First-principles data

Br1 O1 Sc1 (Pmmn) by derived from perturbation theory for the dielectric response (r2SCAN) → birefringence within the layers 0.214
F1 Ga1 Te1 (Pnnm) by derived from perturbation theory for the dielectric response (r2SCAN) → birefringence within the layers 0.382
C4 N4 Ni1 Pb1 (P2/c) by derived from perturbation theory for the dielectric response (r2SCAN) → birefringence within the layers 0.295
gallium selenide GaSe (C2/m) by derived from perturbation theory for the dielectric response (r2SCAN) → birefringence within the layers 0.169
Br3 Cl2 La1 O4 (P-1) by derived from perturbation theory for the dielectric response (r2SCAN) → birefringence within the layers 0.331
Ag1 C4 N3 (P-1) by derived from perturbation theory for the dielectric response (r2SCAN) → birefringence within the layers 0.449
lithium tin oxide Li2SnO2 (P2_1/m) by derived from perturbation theory for the dielectric response (r2SCAN) → birefringence within the layers 0.326
gold gallium oxide AuGaO3 (Pmma) by derived from perturbation theory for the dielectric response (r2SCAN) → birefringence within the layers 0.729
NbS2ICl (P-1) by derived from perturbation theory for the dielectric response (r2SCAN) → birefringence within the layers 0.221
ScSCl (Pmmn) by derived from perturbation theory for the dielectric response (r2SCAN) → birefringence within the layers 0.136
As1 Ge1 Se1 (Amm2) by derived from perturbation theory for the dielectric response (r2SCAN) → birefringence within the layers 0.288
lead tin sulfide PbSnS2 (P2_1/m) by derived from perturbation theory for the dielectric response (r2SCAN) → birefringence within the layers 0.197